orthorhombic Rb2PdF3I (Amm2)
functional: PBEsol
remark: doubtful
hole effective mass (harmonic mean over directions): 0.919 mₑ

orthorhombic Cs4Ca2Cl4IBr3 (Amm2), -0.5% uniaxial deformation along [010]
functional: r2SCAN
remark: doubtful
hole effective mass (harmonic mean over directions): 1.870 mₑ

orthorhombic TiSiO4 (Cmmm)
functional: LDA
hole effective mass (harmonic mean over directions): 1.743 mₑ

orthorhombic WMo3S6Se2 (Imm2), applied [001]–[100] shear of +5.4%
functional: rev-vdW-DF2
hole effective mass (harmonic mean over directions): 0.811 mₑ
strain energy: 13.81 meV atom⁻¹
shear stress: 4.396 GPa

C6H13ClN2 (Cmc21)
functional: LDA
remark: doubtful
hole effective mass (harmonic mean over directions): 5.506 mₑ

triclinic NiTa2Cl12 (P-1), -3.6% uniaxial deformation along [100]
functional: HSE06
remark: doubtful
hole effective mass (harmonic mean over directions): 1.522 mₑ

triclinic C10H11NTe (P-1), under 1 GPa pressure
functional: r²SCAN+D4+SOC
hole effective mass (harmonic mean over directions): 2.544 mₑ

C16H16N2Te4 (P-1)
functional: r²SCAN+D3(BJ)
hole effective mass (harmonic mean over directions): 2.628 mₑ

BaAl2ZrO6 (P21/c), at 5 GPa
functional: PBEsol
hole effective mass (harmonic mean over directions): 1.405 mₑ

monoclinic As2Se3 (C2/m), under 1.5 GPa pressure
functional: MS-B86bl
remark: doubtful
hole effective mass (harmonic mean over directions): 0.322 mₑ

triclinic C2H18CdN2O12S2 (P-1), under 0.5 GPa pressure
functional: r²SCAN+D3(BJ)
hole effective mass (harmonic mean over directions): 3.685 mₑ

triclinic C20H19NO4 (P-1)
functional: LDA
remark: doubtful
hole effective mass (harmonic mean over directions): 4.540 mₑ

rhombohedral H4GeNBr3 (R3)
functional: LDA
remark: doubtful: it relaxed to a cell whose proportions differ from the given one's by over 8%
hole effective mass (harmonic mean over directions): 0.076 mₑ

BaPbSn2O6 (P4/mmm)
functional: LDA
remark: doubtful
hole effective mass (harmonic mean over directions): 1.520 mₑ

Cs3KPd2H4 (Amm2)
functional: PBEsol
remark: doubtful
hole effective mass (harmonic mean over directions): 0.974 mₑ

C22H14N2 (P21/c)
functional: optB86b-vdW
remark: doubtful
hole effective mass (harmonic mean over directions): 2.729 mₑ

trigonal PbCd2S3 (P3m1)
functional: GLLB-SC
remark: doubtful
hole effective mass (harmonic mean over directions): 1.545 mₑ

monoclinic Y2Bi4O9 (C2/m)
functional: PBEsol
remark: doubtful
hole effective mass (harmonic mean over directions): 2.541 mₑ

rhombohedral BaCaBiBr (R-3m), cell parameters taken from BaCaSbBr
functional: PBEsol
hole effective mass (harmonic mean over directions): 1.687 mₑ
G_Hill: 13.34 GPa
E_Hill: 35.23 GPa
elastic modulus C11: 49.52 GPa
elastic modulus C12: 29.12 GPa

triclinic MgPb3TeS2Se (P1)
functional: vdW-DF-cx
hole effective mass (harmonic mean over directions): 0.295 mₑ

monoclinic Tl2Ti2O7 (C2/m)
functional: r2SCAN
hole effective mass (harmonic mean over directions): 1.414 mₑ

trigonal GeSi5 (P-3m1), -1% uniaxial deformation along [0001]
functional: GFN1-xTB (tight binding)
hole effective mass (harmonic mean over directions): 0.240 mₑ
strain energy: 0.974 meV atom⁻¹
applied uniaxial stress (σ > 0 for tension): -1.399 GPa

hexagonal ordered GaTe0.5Se0.5 (P-6m2)
functional: rev-vdW-DF2
remark: doubtful: the gap is so narrow that the bands may be inverted
hole effective mass (harmonic mean over directions): 0.126 mₑ

monoclinic Rb3NaAu2As2 (Pm)
functional: PBEsol
remark: doubtful
hole effective mass (harmonic mean over directions): 1.442 mₑ